{"compound": "Na2ZnSnS4", "space_group": "I-42m", "method": "r2SCAN+rVV10, at 300 K with vibrations", "mean atomic volume at T = 300 K (r²SCAN, lattice vibrations included) [Å3/atom]": 21.39}